Relaxed structures from a DFT study of these cases:
- bulk wurtzite Zn0.67Mg0.33O; ordered alloy with zigzag chains of the rarer cation, stress-free
- bulk rock-salt VN; stress-free
- a shorted capacitor of wurtzite Zn0.67Mg0.33O (0001) between N-ended VN(111) electrodes; 8 cation planes thick, ordered alloy with zigzag chains of the rarer cation, rock-salt VN strained to fit the film, abrupt single-domain model

They can include metastable forms, forms that only their symmetry keeps from distorting, and reference structures, such as a clean host or a free molecule. Many lattices were held, and may come from another functional. Learned potentials proposed many of the starting structures, and made any amorphous part.

A periodic stack of film and electrode (8 Mg, 20 N, 24 O, 16 V and 16 Zn atoms), relaxed in r2SCAN+rVV10 with its third lattice vector free:
84
Lattice="5.6074 0 0 -2.8037 4.8578 0 2.3218 -0.9803 32.6866" pbc="T T T"
Zn 0.122 3.184 0.164
O 2.753 4.803 1.772
O 2.84 1.577 1.946
O 0.036 3.14 2.075
Mg 1.831 -0.055 2.435
Zn 4.688 1.502 2.596
Zn 1.937 3.202 2.579
O 1.827 -0.058 4.432
O 1.885 3.19 4.54
O 4.675 1.528 4.554
Zn 2.782 1.531 5.114
Zn -0.015 3.197 5.085
Mg 5.618 -0.071 5.174
O 5.651 -0.073 7.124
O 2.813 1.532 7.093
O 0.013 3.184 7.073
Mg 1.903 -0.076 7.747
Zn 4.693 1.558 7.695
Zn 1.884 3.161 7.701
O 1.872 -0.078 9.703
O 4.691 1.537 9.672
O 1.884 3.167 9.678
Mg 5.608 -0.077 10.309
Zn 2.823 1.548 10.294
Zn 0.014 3.153 10.299
O 5.652 -0.068 12.272
O 2.843 1.547 12.266
O 0.034 3.168 12.271
Mg 1.918 -0.069 12.876
Zn 4.709 1.552 12.899
Zn 1.907 3.166 12.883
O 1.89 -0.074 14.827
O 4.699 1.532 14.874
O 1.895 3.161 14.855
Mg 5.645 -0.09 15.453
Zn 2.816 1.534 15.479
Zn 0.02 3.176 15.464
O 5.663 -0.11 17.412
O 0.003 3.179 17.432
O 2.818 1.531 17.451
Zn 4.732 1.515 17.976
Zn 1.879 3.166 18.067
Mg 1.877 -0.094 18.22
N 2.756 1.014 20.047
N 5.569 1.074 20.008
N 1.397 3.441 20.033
N 4.18 3.51 20.017
V 4.141 1.887 20.759
V 1.348 1.787 21.099
V 0.066 4.214 21.111
V 5.537 -0.585 21.164
N 4.171 0.308 22.23
N 1.388 0.242 22.334
N -0.047 2.635 22.337
N 2.815 2.607 22.31
V 2.866 0.94 23.512
V 5.493 0.943 23.499
V 1.41 3.553 23.467
V 4.095 3.574 23.5
N 2.777 -0.68 24.729
N 1.379 1.813 24.691
N 5.583 -0.673 24.777
N 4.177 1.832 24.758
V 4.211 0.131 25.88
V 1.391 0.168 25.939
V 2.723 2.441 26.12
V 0.014 2.455 26.105
N 2.81 0.919 27.109
N 5.57 0.936 27.114
N 4.177 3.376 27.116
N 1.376 3.355 27.157
V 2.809 -0.578 28.198
V 5.547 -0.562 28.206
N 6.988 0.214 29.249
N 4.186 0.223 29.441
N 2.72 2.685 29.635
N 0.026 2.719 29.684
V 4.177 1.835 30.12
V 1.378 1.643 30.184
O 1.462 0.75 31.901
O 4.238 2.06 32.002
O 1.474 3.742 32.329
Mg -0.431 3.835 32.432
Zn 5.235 0.473 32.674
